DFT results

a vacuum-separated HfO2 (-111) slab containing 5 cation layers and constructed from the monoclinic structure (space group P21/c) (4 × (O → NH) per face per cell, cell area 44 Å²) was studied in r²SCAN+rVV10 (remark: not checked against measurements), where its surface stress along the cell's 6.69 Å edge (positive if tensile) equals 1.57 N/m, its surface stress perpendicular to the cell's 6.69 Å edge (positive if tensile) equals 2.09 N/m and its magnitude of the shear surface stress along the cell's 6.69 Å edge equals 0.54 N/m.